DFT results

| Crystal | Symmetry | Method | avg. NN distance at the Ta site (4 neighbors) [Å] |
|---|---|---|---|
| Mg2Ta2O7 | C2/m, monoclinic | DFT-PBEsol | 1.879 |